We ran r2SCAN+rVV10 on a neutral vacant lanthanum site in LaNiSiN (P4/nmm) (32-atom cell, from the pure elements) (remark: doubtful) and found that its formation energy is 5.12 eV.
When a neutral vacant titanium site in TiIrSi (Pnma) (24-atom cell, from the pure elements) is calculated with hybrid DFT (HSE06) (remark: doubtful: it includes the strain energy of another functional's geometry), the formation energy is 3.32 eV.
We ran PET-MAD-S 1.6 (machine-learned potential) on a neutral vacant tellurium site (site 1 of 4) in Ti$_{2}$WMoTe$_{8}$ (P$\bar{6}$m2) (48-atom cell, from the pure elements) (remark: doubtful: it includes the strain energy of another functional's geometry) and found that its formation energy is 1.41 eV.
When a neutral vacant oxygen site in FrInO$_{2}$ (I$\bar{4}$2d) (32-atom cell, from the pure elements) is calculated with hybrid DFT (HSE06) (remark: doubtful: it includes the strain energy of another functional's geometry), the formation energy is 3.04 eV.
We ran DFT (LDA) on a neutral vacant indium site (site 1 of 3) in In$_{5}$GaSb$_{6}$ (P1) (36-atom cell, from the pure elements) (remark: doubtful: it includes the strain energy of another functional's geometry) and found that its formation energy is 2.55 eV.
We ran N12 on a neutral vacant aluminum site (14-fold site) in Pd$_{2}$CuAl$_{3}$ (P$\bar{3}$m1) (36-atom cell, from the pure elements) (remark: doubtful: it includes the strain energy of another functional's geometry) and found that its formation energy is 1.64 eV.
We ran hybrid DFT (HSE06) on a neutral Fe vacancy in AgFeI4 (I-4) (30-atom cell, from the pure elements) (remark: not the ground state; doubtful: it includes the strain energy of another functional's geometry) and found that its formation energy is 3.69 eV.
When a neutral vacant antimony site in Zr$_{3}$Ni$_{4}$Sb$_{2}$As$_{2}$ (Fmm2) (33-atom cell, from the pure elements) is calculated with r2SCAN+rVV10 (remark: doubtful: it includes the strain energy of another functional's geometry), the formation energy is 4.63 eV.
When a neutral vacant magnesium site in Mg$_{2}$Zr$_{2}$Ti (I4/mmm) (65-atom cell, from the pure elements) is calculated with DFT (r2SCAN), the formation energy is 1.50 eV.
We ran r2SCAN+SOC on a neutral vacant iridium site (site 1 of 2) in Ti$_{4}$MoIr$_{3}$ (I4/mmm) (32-atom cell, from the pure elements) (remark: doubtful: it includes the strain energy of another functional's geometry) and found that its formation energy is 3.89 eV.
We ran HSE06+D3(BJ) on neutral copper on the sulfur site in LaCu$_{2}$Bi$_{2}$S$_{2}$O$_{4}$ (I4/mmm) (33-atom cell, from the pure elements) (remark: doubtful: it includes the strain energy of another functional's geometry) and found that its formation energy is 2.18 eV.
We ran hybrid DFT (HSE06) on a neutral vacant arsenic site (site 3 of 3) in Ga$_{7}$As$_{6}$Sb (I$\bar{4}$m2) (28-atom cell, from the pure elements) (remark: doubtful: it includes the strain energy of another functional's geometry) and found that its formation energy is 3.34 eV.
We ran vdW-DF3-opt2 on neutral aluminum on the indium site (site 7 of 7) in In$_{7}$AlP$_{6}$As$_{2}$ (R3m) (48-atom cell, from the pure elements) (remark: doubtful: it includes the strain energy of another functional's geometry) and found that its formation energy is -0.81 eV.
When a neutral vacant zinc site (4-fold site) in Ca$_{2}$Zn$_{6}$Si$_{3}$ (P31m) (33-atom cell, from the pure elements) is calculated with SevenNet-0 (machine-learned potential), the formation energy is 0.74 eV.
When the neutral oxygen interstitial in Mg$_{7}$Au (Fm$\bar{3}$m) (64-atom cell, Au-rich) is calculated with DFT (r2SCAN) (remark: doubtful), the formation energy is -4.95 eV.
We ran SevenNet-0 (machine-learned potential) on neutral tin on the zinc site in ZnGa$_{2}$SnO$_{6}$ (P$\bar{3}$m1) (40-atom cell, from the pure elements) and found that its formation energy is -0.34 eV.
We ran hybrid DFT (HSE06) on a neutral vacant niobium site in NbW$_{3}$ (P4$_{2}$/mmc) (32-atom cell, Nb-rich) (remark: doubtful: it includes the strain energy of another functional's geometry) and found that its formation energy is 3.46 eV.
When neutral tellurium on the sulfur site (site 3 of 3) in Pb$_{8}$S$_{5}$SeTe$_{2}$ (P2/m) (32-atom cell, from the pure elements) is calculated with DFT (r2SCAN), the formation energy is 0.35 eV.
We ran vdW-DF3-opt2 on neutral antimony on the gallium site in GaAl$_{5}$As$_{3}$Sb$_{3}$ (Pm) (48-atom cell, from the pure elements) (remark: doubtful: it includes the strain energy of another functional's geometry) and found that its formation energy is 1.84 eV.
We ran DFT (PBEsol) on a neutral C-on-Ge antisite (site 3 of 3) in Si7C2Ge5 (C2) (56-atom cell, from the pure elements) and found that its formation energy is 1.68 eV.
We ran hybrid DFT (HSE06) on a neutral vacant lanthanum site in LaSc$_{2}$Ga$_{2}$ (I4/mmm) (25-atom cell, from the pure elements) (remark: doubtful: it includes the strain energy of another functional's geometry) and found that its formation energy is 4.82 eV.
We ran DFT (LDA) on neutral gallium on the magnesium site in MgV$_{4}$GaC$_{2}$ (P$\bar{6}$m2) (32-atom cell, from the pure elements) (remark: doubtful: it includes the strain energy of another functional's geometry) and found that its formation energy is -1.03 eV.
When a neutral O vacancy in YAuO2 (P63/mmc) (32-atom cell, from the pure elements) is calculated with DFT (r2SCAN), the formation energy is 3.91 eV.
We ran PET-OMat-S (machine-learned potential) on a neutral B interstitial in SrNi3Si2 (P63/mmc) (36-atom cell, from the pure elements) and found that its formation energy is 1.34 eV.